amorphous mixed oxide of indium, gallium and zinc in the atomic proportions 3:1:1, O atom (neighbours In at 2.20 Å (which has 6 O), In at 2.22 Å (6 O), In at 2.23 Å (5 O), In at 2.28 Å (5 O); 2.51 Å from the defect) at interstitial H (charge -1; as H on metal; nearest metals In at 1.9 Å, In at 1.9 Å, Ga at 3.2 Å, Ga at 3.3 Å and Ga at 3.3 Å) by r2SCAN (remark: such values missed their lab check; a learned potential made the glass; usually not the lowest form at this charge) -> C_Q (e²qQ/h) of ¹⁷O 2.08 MHz, EFG tensor asymmetry 0.61
amorphous indium-gallium oxide (2:1 In:Ga), O atom (bonded to 2 In and 2 Ga; to 1 In and 2 Ga without the defect; 2.71 Å from the defect) at interstitial H (charge -1; as H on metal; nearest metals In at 1.8 Å, In at 1.8 Å, Ga at 3.0 Å, Ga at 3.1 Å and In at 3.3 Å) by HSE06 on r2SCAN geometries (remark: such values missed their lab check; a learned potential made the glass; usually not the lowest form at this charge) -> C_Q (e²qQ/h) of ¹⁷O -4.74 MHz
amorphous mixed oxide of indium, gallium and zinc in the atomic proportions 1:3:6, O atom (bonded to 1 Ga and 2 Zn at 1.82 to 1.94 Å), defect-free, melt-quenched sample 7 by r2SCAN with semicore states (remark: such values missed their lab check; a learned potential made the glass; the sign means little, as η is near 1) -> C_Q (e²qQ/h) of ¹⁷O -3.06 MHz
amorphous mixed oxide of indium, gallium and zinc in the atomic proportions 2:3:1, O atom (bonded to 2 Ga and 1 Zn; to 2 Ga without the defect; 2.48 Å from the defect) at an O vacancy with one H 4.2 Å away (charge -1; as H on metal; the missing O was bonded to 2 In and 2 Ga; the metals nearest to the vacant site are In at 1.6 Å, Zn at 1.8 Å, Ga at 1.9 Å, Ga at 3.1 Å and Ga at 3.6 Å) by HSE06 on r2SCAN geometries (remark: such values missed their lab check; a learned potential made the glass; it may ionize in a larger cell; metals trap two of the electrons, and in HSE06 such forms are almost never as stable as charge +1) -> C_Q (e²qQ/h) of ¹⁷O 5.25 MHz
amorphous mixed oxide of indium, gallium and zinc in the atomic proportions 2:1:3, O atom (bonded to 1 In, 1 Ga and 1 Zn; 2.92 Å from the defect) at an O vacancy holding one H (charge -1; as H on metal; the missing O was bonded to 2 In and 2 Zn; nearest metals In at 2.2 Å, In at 2.3 Å, Zn at 2.4 Å, Ga at 2.9 Å and Zn at 3.0 Å) by HSE06 on r2SCAN geometries (remark: such values missed their lab check; a learned potential made the glass; it may ionize in a larger cell; metals trap two of the electrons, and in HSE06 such forms are almost never as stable as charge +1) -> C_Q (e²qQ/h) of ¹⁷O 5.00 MHz
amorphous indium-zinc oxide (1:1 In:Zn), O atom (bonded to 3 In and 1 Zn; 3.45 Å from the defect) at an O vacancy (charge +2; the missing O was bonded to 2 In and 2 Zn; nearest metals In at 2.2 Å, Zn at 2.3 Å, Zn at 2.5 Å, In at 2.7 Å and Zn at 2.9 Å) by r2SCAN (remark: such values missed their lab check; a learned potential made the glass; includes a lasting rearrangement of the glass) -> C_Q (e²qQ/h) of ¹⁷O -0.97 MHz, EFG tensor asymmetry 0.59
amorphous indium-gallium oxide (3:1 In:Ga), O atom (bonded to 1 In and 2 Ga; 2.94 Å from the defect) at an O vacancy (charge 0; the missing O was bonded to 3 In and 1 Ga; nearest metals Ga at 1.6 Å, In at 2.0 Å, In at 2.3 Å, In at 2.7 Å and Ga at 3.4 Å) by r2SCAN (remark: such values missed their lab check; a learned potential made the glass; it may ionize in a larger cell) -> C_Q (e²qQ/h) of ¹⁷O 5.32 MHz, EFG tensor asymmetry 0.49
amorphous mixed oxide of indium, gallium and zinc in the atomic proportions 1:4:1, O atom (neighbours Ga at 1.83 Å (which has 4 O), Ga at 1.97 Å (5 O), In at 2.16 Å (5 O); 3.82 Å from the defect) at an O vacancy (charge 0; the missing O was bonded to 1 Ga and 2 Zn; nearest metals Zn at 1.5 Å, Ga at 1.7 Å, Zn at 1.9 Å, Ga at 3.2 Å and In at 3.6 Å) by HSE06 on r2SCAN geometries (remark: such values missed their lab check; a learned potential made the glass; includes a lasting rearrangement of the glass) -> C_Q (e²qQ/h) of ¹⁷O 4.47 MHz, EFG tensor asymmetry 0.39
amorphous gallium-zinc oxide (1:5 Ga:Zn), O atom (bonded to 3 Ga; 2.82 Å from the defect) at an O vacancy holding one H (charge -1; as H on metal; the missing O was bonded to 2 Ga and 1 Zn; nearest metals Ga at 1.6 Å, Zn at 2.0 Å, Ga at 2.9 Å, Zn at 3.0 Å and Zn at 3.3 Å) by LAK on r2SCAN geometries (remark: such values missed their lab check; a learned potential made the glass; metals trap two of the electrons, and in HSE06 such forms are almost never as stable as charge +1) -> C_Q (e²qQ/h) of ¹⁷O 5.44 MHz
amorphous In-Zn oxide (In:Zn = 1:5), O atom (of a hydroxyl; neighbours Zn at 1.94 Å (which has 4 O), Zn at 1.97 Å (4 O), Zn at 2.40 Å (4 O); H at 1.014 Å; 1.01 Å from the defect) at interstitial H (charge +1; as a hydroxyl; nearest metals Zn at 2.3 Å, Zn at 2.4 Å, Zn at 2.5 Å, Zn at 2.6 Å and Zn at 3.1 Å) by HSE06 on r2SCAN geometries (remark: such values missed their lab check; a learned potential made the glass; the sign means little, as η is near 1) -> C_Q (e²qQ/h) of ¹⁷O 3.70 MHz, EFG tensor asymmetry 0.87
amorphous mixed oxide of indium, gallium and zinc in the atomic proportions 10:1:1, O atom (bonded to 3 In and 1 Zn; 3.02 Å from the defect) at an O vacancy holding two H (charge 0; as two H on metals; the missing O was bonded to 2 Ga and 1 Zn; nearest metals Ga at 1.6 Å, Ga at 2.1 Å, Zn at 2.1 Å, Ga at 3.2 Å and In at 3.5 Å) by LAK on r2SCAN geometries (remark: such values missed their lab check; a learned potential made the glass; includes a lasting rearrangement of the glass) -> C_Q (e²qQ/h) of ¹⁷O 2.68 MHz
amorphous Ga2O3, O atom (bonded to 3 Ga; 2.83 Å from the defect) at an O vacancy (charge +2; the missing O was bonded to 3 Ga; nearest metals Ga at 2.2 Å, Ga at 2.5 Å, Ga at 2.5 Å, Ga at 3.0 Å and Ga at 3.6 Å) by LAK on r2SCAN geometries (remark: such values missed their lab check; a learned potential made the glass) -> C_Q (e²qQ/h) of ¹⁷O 4.54 MHz